First-principles data

[LAK] Cu3Au-type Pd3Sn, under biaxial strain of -1% in the (001) plane: elastic strain energy = 1.830 meV atom⁻¹, mean in-plane normal stress in the tension-positive convention = -1.685 GPa
[DFT (LDA)] Sn4FeAl2O [P-3m1, trigonal]: computed band gap = 0.00 eV
[DFT-PBEsol] Hf4ZrMn5 [P4/mmm, tetragonal], without spin polarization: length of lattice vector a = 3.119 angstrom, lattice parameter c = 15.60 angstrom, mass density = 11.82 g/cm^3, ⟨dNN⟩ = 2.699 angstrom
[PBEsol+DMFT] Hf2PdO [Cmcm, orthorhombic], in the unit cell of Hf2PdN: largest persistent d-electron local moment in the paramagnet = 0.000 μ_B, instantaneous d-shell moment (maximum over sites) = 0.826 μ_B, QP mass enhancement = 1.004
[DFT-PBEsol] Pd6BiTe2 [I4mm, tetragonal]: cell volume per atom = 19.1 A^3/atom
[HSE06+BSE] thortveitite-type magnesium diarsenate: median photon energy of the optical transitions = 10.19 eV
[DFT-PBEsol] Sn3MgS4 [Pm-3m]: cell volume per atom = 22.4 A^3/atom
[DFT-r2SCAN] Si5Ge3C2 [Cm], at 3 GPa: average DOS within approximately ±0.2 eV of the Fermi level = 0.057 states/eV per atom
[DFT-PBEsol] Cs2BaCd2Se4 [C2/m, monoclinic]: θD from elastic constants = 155.9 K
[DFT-PBEsol] LaY3Hf4O14 [R-3m, rhombohedral], under biaxial strain of -1% in the (0001) plane: computed lowest direct bandgap = 3.411 eV
[N12-SX] LiICl2 [P63/mmc, hexagonal]: photon energy at which the absorption coefficient reaches 10 μm⁻¹ = 4.569 eV, reflectance at 589 nm = 11.43 %, refractive index at 589 nm = 2.021, optical constant k at λ = 589 nm = 0.000, refractive index at 193 nm = 0.940, optical constant k at λ = 193 nm = 1.220
[PET-OMAD-S (machine-learned potential)] Sn2Ge2SeTe3 [Cmmm, orthorhombic]: cell volume per atom = 27.2 A^3/atom
[SevenNet-0 (machine-learned potential)] CaBi2GeO6 [R3, rhombohedral]: cell volume per atom = 13.9 A^3/atom
[HSE06+D3] ZrSn2S4Se2 [Cm]: computed lowest direct bandgap = 1.919 eV
[DFT-r2SCAN] Li3La3Pd2PtSi3 [Imm2], on the lattice of Li3Sc3Pd2PtSi3 (remark: doubtful): hole eff. mass (directional harmonic avg.) = 0.436 mₑ
[DFT-r2SCAN] Cd2Pb4Se3S3 [P1, triclinic], in the unit cell of Cd2Hg4Se3S3: ⟨dNN⟩ = 2.744 angstrom, average nearest-neighbor distance at the 4-coordinate Pb site = 2.980 angstrom